Computed values

When SnPdAg₂ (space group Pm) is calculated with SevenNet-0 (machine-learned potential), the incompressibility is 78 GPa.

We ran PBE+D3(BJ) on AlB₂As₃ (space group P6̄m2) and found that its electronic DOS in a window of about ±0.4 eV centered on the Fermi energy is 0.262 states/eV per atom.

When CdZn2S3 (space group P3m1) is calculated with DFT (PBE), the computed direct band gap is 1.376 eV.

We ran WC on fluorite-type platinum dialuminide (space group Fm3̄m) and found that its electronic DOS in a window of about ±0.2 eV centered on the Fermi energy is 0.393 states/eV per atom and its mean Fermi velocity ⟨v_F⟩ is 9.992 10⁵ m/s.

We ran DFT (PBEsol) on ordered Hf₀.₂₅Zr₀.₂₅Ti₀.₅Si (space group Pm) (+1.5% equibiaxial strain in (010)) and found that its longest Hf bond length in the first coordination shell is 2.887 Å and its strain perpendicular to the (010) plane is -1.127 %.

When Sr₃MgNb₂O₉ (strontium magnesium niobate) (space group P3̄m1) (+0.5% uniaxial deformation along [112̄0]) is calculated with SCAN, the computed direct band gap is 3.378 eV.

We ran PBE+D3(BJ) on VAsCl (space group P3m1) (biaxially strained by +3% in the (0001) plane, cell otherwise fixed) and found that its electronic DOS in a window of about ±0.2 eV centered on the Fermi energy is 0.701 states/eV per atom, its spin polarization near E_F is 2.99 %, its maximum local spin moment is 0.523 Bohr magnetons, its strain energy per atom is 15.08 meV/atom and its mean biaxial stress (tension positive) is 4.509 GPa.

When ScAlN2 (space group P-6m2) is calculated with GW (G₀W₀@PBEsol), the computed bandgap energy is 2.72 eV.

When MoTaGeSi₃ (space group P4mm) is calculated with PET-OMat-S (machine-learned potential), the Hill-averaged shear modulus G_H is 135.9 GPa, the polycrystalline Young's modulus (Hill) is 324.9 GPa, the C11 is 290.2 GPa, the C12 is 145.9 GPa, the C13 is 84.06 GPa and the C33 is 393.5 GPa.

When Pd₃PbSe₄ (space group Pmmm) is calculated with DFT-LDA, the electronic DOS in a window of about ±0.2 eV centered on the Fermi energy is 0.417 states/eV per atom.

When ZnNaP (space group P4/nmm) is calculated with DFT (PBEsol), the ΔH_f is -0.41 eV atom⁻¹.

When LaMg2Al3 (space group P6/mmm) (on the lattice of LaPd2Al3) is calculated with DFT (PBEsol), the C33 is 226.7 GPa, the C44 is 76.72 GPa, the Poisson's ratio ν_H in the Hill approximation is 0.247, the longitudinal sound velocity v_l (polycrystalline) is 7.032 km s⁻¹, the v_t (polycrystal) is 4.075 km s⁻¹ and the Debye temperature derived from elastic moduli is 511.8 K.